Computed values

With HSE06 at r2SCAN's lattice, we obtain for the O$_\text{i}$-Sc$_\text{Si}$ associate in 4H-silicon carbide (4H, q = -3, Cs symmetry) a mean O–Si distance (defect O to 3 Si neighbours) of 1.772 angstrom.